| compound | symmetry | case | functional | remark | result |
|---|---|---|---|---|---|
| orthorhombic V2Ni3Pd3 | Fmmm, orthorhombic | on the lattice of V2Pd3Au3 | r2SCAN+rVV10 | doubtful | magnetic moment 0.34 μB per atom |
| rhombohedral Mn12Si5 | R32, rhombohedral | - | PET-OMat-S (machine-learned potential) | - | lowest optical phonon at the zone centre (negative if imaginary) 60.05 cm⁻¹ |